First-principles data

r2SCAN+U predicts that Cs2NpO2Br4 [C2/m] has a nearest neighbours (Np–O) of 1.75 Å, a nearest neighbours (Np–Br) of 2.83 Å and a nearest neighbours (Cs–O) of 3.50 Å.
r2SCAN gives SrCa2H6 [No. 71] a nearest neighbours (Ca–H) of 2.36 Å and a nearest neighbours (Sr–H) of 2.46 Å.
r2SCAN+rVV10 predicts that NaLiHfCl6 [No. 163] has a nearest neighbours (Hf–Cl) of 2.45 Å, a nearest neighbours (Li–Cl) of 2.53 Å and a nearest neighbours (Na–Cl) of 2.78 Å.
r2SCAN predicts that Cr2NiB2 [No. 71] has a nearest neighbours (B–B) of 1.72 Å, a nearest neighbours (Ni–B) of 2.02 Å and a nearest neighbours (Cr–B) of 2.20 Å.
r2SCAN predicts that RbCaGaF6 [No. 74] has a nearest neighbours (Ga–F) of 1.87 Å, a nearest neighbours (Ca–F) of 2.19 Å and a nearest neighbours (Rb–F) of 2.89 Å.
r2SCAN+rVV10 gives RbSb2Se4 [No. 2] a nearest neighbours (Se–Se) of 2.39 Å, a nearest neighbours (Sb–Se) of 2.57 Å and a nearest neighbours (Rb–Se) of 3.44 Å.
r2SCAN gives K4MgCdSn2 [No. 187] a nearest neighbours (Cd–Sn) of 3.02 Å, a nearest neighbours (Mg–Sn) of 3.02 Å, a nearest neighbours (K–Cd) of 3.61 Å and a nearest neighbours (K–Mg) of 3.63 Å.
r2SCAN+rVV10 predicts that Ba4TeAt4 [No. 12] has a nearest neighbours (Ba–Te) of 3.36 Å and a nearest neighbours (Ba–At) of 3.56 Å.
r2SCAN gives SrLaAu10 [No. 47] a nearest neighbours (Au–Au) of 2.78 Å, a nearest neighbours (La–Au) of 3.23 Å and a nearest neighbours (Sr–Au) of 3.25 Å.
r2SCAN gives K2LiVO4 [No. 36] a nearest neighbours (V–O) of 1.71 Å, a nearest neighbours (Li–O) of 1.86 Å and a nearest neighbours (K–O) of 2.66 Å.
r2SCAN+U gives Cs2Pu3RuO12 [No. 2] a nearest neighbours (Pu–O) of 1.89 Å, a nearest neighbours (Ru–O) of 1.91 Å and a nearest neighbours (Cs–O) of 3.29 Å.
r2SCAN predicts that CaIrAuGa2 [P4/nmm] has a nearest neighbours (Ir–Ga) of 2.41 Å, a nearest neighbours (Au–Ga) of 2.60 Å and a nearest neighbours (Ca–Ga) of 3.28 Å.
r2SCAN predicts that Mn6Ge2P [No. 189] has a nearest neighbours (Mn–P) of 2.31 Å and a nearest neighbours (Mn–Ge) of 2.46 Å.
r2SCAN predicts that CaZrCo4P4 [No. 123] has a nearest neighbours (Co–P) of 2.19 Å, a nearest neighbours (Zr–P) of 2.91 Å and a nearest neighbours (Ca–P) of 2.94 Å.
r2SCAN gives ZnMnHfS4 [No. 74] a nearest neighbours (Zn–S) of 2.31 Å, a nearest neighbours (Hf–S) of 2.53 Å and a nearest neighbours (Mn–S) of 2.53 Å.
r2SCAN predicts that BaSrYNbO6 [No. 2] has a nearest neighbours (Nb–O) of 1.99 Å, a nearest neighbours (Y–O) of 2.23 Å, a nearest neighbours (Sr–O) of 2.58 Å and a nearest neighbours (Ba–O) of 2.74 Å.